Calculated properties

| formula | symmetry | case | method | remark | E_f [eV per atom] |
|---|---|---|---|---|---|
| Fe9AlGa2 | P-3m1 | - | PBEsol | - | -0.15 |
| CaNbIr2Al | I-4m2 | - | PBEsol | - | -0.58 |
| ZrSnS4 | Cm, monoclinic | isolated sheet, 1 monolayer | r2SCAN+D3(BJ) | - | -1.10 |
| Ni6ZnCdO14 | R3, rhombohedral | - | PBEsol | - | -0.86 |
| CsBr2 | I4/mmm, tetragonal | - | r2SCAN | - | -1.52 |
| BaSrSnS4 | P21/m, monoclinic | - | WC | doubtful: it includes the strain energy of another functional's geometry | -1.58 |
| Ag4AlGa3Se8 | P1 | - | LDA | doubtful: it includes the strain energy of another functional's geometry | -0.42 |
| Fe2S3N | Pm | - | PBEsol | - | -0.34 |
| YScNb3C4 | Cm | - | MS1 | doubtful: it includes the strain energy of another functional's geometry | -0.58 |
| PtIn4 | P4/nbm | - | PET-OMat-S (machine-learned potential) | - | -0.26 |
| Ta2Mo2C3 | C2/m, monoclinic | - | r2SCAN | - | -0.46 |
| K2Li2TiSe4 | C222, orthorhombic | - | PBEsol | - | -1.24 |